Computed values

## Ba$_2$ZnCdSn$_2$ [C2/m]
DFT (LDA) results
density of states within about 0.4 eV of the Fermi level: 0.339 states/eV per atom

## Pt$_3$Pd$_3$Ag$_3$AlIn$_2$ [Cmm2]
DFT-r2SCAN results
density of states within about 0.4 eV of the Fermi level: 0.278 states/eV per atom
shear modulus (Hill average): 45.87 GPa
Young's modulus (Hill average): 124.8 GPa
Poisson's ratio (Hill average): 0.360
longitudinal speed of sound in a polycrystal: 4.081 km/s
transverse speed of sound in a polycrystal: 1.906 km/s

## Ti$_2$Nb$_2$SeS [Imma], sheared by +1.12% between the [010] and [001] axes
HSE06+D3(BJ) results
density of states within about 0.4 eV of the Fermi level: 0.430 states/eV per atom
energy relative to the unstrained cell: 0.357 meV/atom
shear stress: 0.646 GPa

## BaMo$_2$O$_4$ [Cmcm]
DFT-r2SCAN results
density of states within about 0.4 eV of the Fermi level: 0.297 states/eV per atom
highest zone-centre vibration of the computed cell: 546.0 cm⁻¹

## Y$_2$AgAu$_3$In$_2$ [P$\bar{4}$m2]
TM results
density of states within about 0.4 eV of the Fermi level: 0.379 states/eV per atom
energy of mixing from YAg2In and YAu2In in the Fm-3m structure: -5.658 meV/atom

## TaHf2AlB8 [P6/mmm], on the lattice of TaNb2AlB8
AM05 results
density of states within about 0.4 eV of the Fermi level: 0.164 states/eV per atom

## L10 AuPd
r²SCAN-L results
density of states within about 0.4 eV of the Fermi level: 0.804 states/eV per atom
Drude plasma energy (mean over directions): 6.261 eV
Drude plasma energy (in the basal plane): 6.251 eV
Drude plasma energy (along c): 6.282 eV
resistivity times mean free path, ρλ (mean over directions): 9.257 10⁻¹⁶ Ω m²
resistivity times mean free path, ρλ (in the basal plane): 9.271 10⁻¹⁶ Ω m²

## Ba$_2$SrLaO$_4$ [C2/m]
AM05 results
density of states within about 0.4 eV of the Fermi level: 0.235 states/eV per atom

## Ca2AlF8 [C2/m], +3% shear strain between [100] and [010]
optB88-vdW results
density of states within about 0.4 eV of the Fermi level: 1.060 states/eV per atom

## HfZrTiN$_3$ [P6$_3$mc]
DFT-PBEsol results
density of states within about 0.4 eV of the Fermi level: 0.320 states/eV per atom
shear modulus (Hill average): 150.5 GPa
Young's modulus (Hill average): 381.3 GPa
elastic constant C11: 520.1 GPa
elastic constant C12: 151.4 GPa
elastic constant C13: 133.2 GPa

## CsSbN [C2/m]
DFT (LDA) results
density of states within about 0.4 eV of the Fermi level: 0.646 states/eV per atom

## LuSc$_2$S$_4$ [C2/m]
HSE12s results
density of states within about 0.4 eV of the Fermi level: 0.242 states/eV per atom
energy of mixing from Sc3S4 and Lu3S4 in the C2/m structure: 0.042 meV/atom

## Mg$_4$CuZn [I422]
DFT-PBEsol results
density of states within about 0.4 eV of the Fermi level: 0.352 states/eV per atom

## Zr$_4$V$_2$CN$_5$ [P3m1]
DFT (LDA) results
density of states within about 0.4 eV of the Fermi level: 0.459 states/eV per atom

## CuAu-I-type PtMn, biaxial ε$_∥$ = +1.5%, (110) plane
WC results
density of states within about 0.4 eV of the Fermi level: 0.499 states/eV per atom
largest spin moment on one atom: 3.658 μB
expt.: unstrained PtMn (P4/mmm): ordered moment 4.3 μB (for Mn, atomically ordered)

## Al$_2$B$_5$N$_6$P [R3m], biaxial ε$_∥$ = -1.5%, (0001) plane
revTPSS results
density of states within about 0.4 eV of the Fermi level: 0.045 states/eV per atom

## FeIr$_3$ [P4/mmm], biaxial ε$_∥$ = +3.6%, (110) plane
TM results
density of states within about 0.4 eV of the Fermi level: 1.086 states/eV per atom
largest spin moment on one atom: 2.874 μB
energy relative to the unstrained cell: 68.03 meV/atom
mean in-plane stress, positive in tension: 20.80 GPa

## FeCoNi$_3$ [Cm]
r²SCAN+rVV10 results
density of states within about 0.4 eV of the Fermi level: 0.908 states/eV per atom
spin polarisation near the Fermi level: -69.46 %
largest spin moment on one atom: 2.855 μB

## Mg$_6$La$_4$CuAg [Fmm2]
AM05 results
density of states within about 0.4 eV of the Fermi level: 0.814 states/eV per atom

## Ca2Au2Ga [C2/m]
DFT (LDA) results
density of states within about 0.4 eV of the Fermi level: 0.499 states/eV per atom

## WTiSe$_3$Te [P3m1], biaxially strained by -4.5% in the (0001) plane, cell otherwise fixed
HSE06+D3(BJ) results
density of states within about 0.4 eV of the Fermi level: 0.259 states/eV per atom
energy relative to the unstrained cell: 47.53 meV/atom
mean in-plane stress, positive in tension: -9.005 GPa

## MnNi$_3$ [R$\bar{3}$m]
DFT-r2SCAN results
density of states within about 0.4 eV of the Fermi level: 0.630 states/eV per atom
spin polarisation near the Fermi level: -27.54 %
largest spin moment on one atom: 3.610 μB
expt.: MnNi3 (Pm-3m): ordered moment 3.2 μB (for Mn, ordered alloy)

## ordered Nb2CSe0.5S0.5Te [Cm]
TPSS results
density of states within about 0.4 eV of the Fermi level: 0.271 states/eV per atom

## Rh$_4$Cu [I4/m]
r²SCAN+D3(BJ) results
density of states within about 0.4 eV of the Fermi level: 1.193 states/eV per atom